{"compound": "beta-Li3N", "space_group": "P63/mmc", "system": "no spin", "method": "r²SCAN+rVV10", "computed Eg (direct) [eV]": 2.73}
{"compound": "NaLiCO3 (lithium sodium carbonate)", "space_group": "C2/m, no. 12", "method": "DFT-HSE06", "computed Eg (direct) [eV]": 6.83}
{"compound": "BeK2O2", "space_group": "P21/c, no. 14", "method": "DFT-HSE06", "computed Eg (direct) [eV]": 4.61}
{"compound": "Cs3Bi (cesium bismuthide)", "space_group": "Fm-3m, no. 225", "method": "DFT-HSE06", "computed Eg (direct) [eV]": 1.40}